DFT results

When Ga2ScN3 (Cm) is calculated with PET-MAD-S 1.6 (machine-learned potential), the bulk modulus B is 166 GPa.

We ran SevenNet-l3i5 (machine-learned potential) on CrZrHfN3 (Imm2) and found that its bulk modulus B is 219 GPa.

We ran PET-OMat-S+D3(BJ) (machine-learned potential) on ZrSiC2 (P63mc) and found that its bulk modulus B is 159 GPa.

When alpha-Ti is calculated with CHGNet 0.3.0 (machine-learned potential), the bulk modulus B is 82 GPa. In experiments on it, the bulk modulus is 104 GPa (293 K).